crystal & symmetry & system & theory & total magnetic moment per atom [Bohr magnetons per atom] \\
\hline
VBaSSe2 & Amm2 & ferromagnetic order & DFT (PBEsol) & 0.16 \\
Mn2CuAl5 & Amm2 & - & HSE06 hybrid DFT & 0.70 \\